Simulation summary

Calculations on the vapor-phase conversion of Al(CH3)2Cl to Al(CH3N(CH3)NH)(CH3)2 by protonolysis with (CH3)2NNH2 (byproduct HCl) with collision-limit rate theory on PW6B95-D3(BJ)//ωB97X-D3(BJ) (remark: the same calculation in ωB97M-V missed its lab check on rates; no saddle was found, and the real rate may be far lower; the pair may be trapped as a complex) yield a log10 of an upper bound on the high-pressure-limit rate coefficient in cm³ molecule⁻¹ s⁻¹ at 100 °C of -20.4, a log10 of an upper bound on the high-pressure-limit rate coefficient in cm³ molecule⁻¹ s⁻¹ at 200 °C of -18.4, a log10 of an upper bound on the high-pressure-limit rate coefficient in cm³ molecule⁻¹ s⁻¹ at 300 °C of -17.0 and a log10 of an upper bound on the high-pressure-limit rate coefficient in cm³ molecule⁻¹ s⁻¹ at 400 °C of -16.1. Calculations on (1,3-cyclohexadiene)(p-cymene)ruthenium adsorbed on a full inhibitor layer of (dimethylamino)trimethylsilane (bound by SiMe3(NMe2) → SiC5H14N* + ½ H2; 1.9 per nm²) on Ru(0001) (clean surface) (in-plane cell area 1.57 nm²) with rev-vdW-DF2//r2SCAN+rVV10 (remark: not checked against measurements) yield an energy change on adsorption of the intact molecule (negative if bound) of -0.51 eV. With r2SCAN, we obtain for Li on Zn's site next to a vacancy of O in InGaZnO4 [P2/m] (with its cations ordered, on the O site with 3 In + 1 Zn neighbours at a mean 2.12 Å, net spin 1 μB at charge 0 and 0 μB at charge -1) (remark: one charge is never the lowest (negative U); one charge would lose its carrier to a band; this method missed its lab check) an acceptor ionization energy (0/-) of 1.88 eV and a trap depth E$_{c}$ − E$_{t}$ (0/-) of -0.09 eV. Calculations on the reaction Al(C2H5)2(acac)* → Al(C2H5)(acac)* + C2H5* on Al-terminated RuAl(100) (acac: acetylacetonate) with rev-vdW-DF2 yield an Al-C bond length in the transition state (breaking bond) of 2.21 Å, a magnitude of the imaginary frequency at the transition state in the rigid-slab approximation of 33 1/cm, a q$_{Bader}$(ads) at the TS of -1.95 e and a ZPE difference between transition state and initial state of 0.01 eV.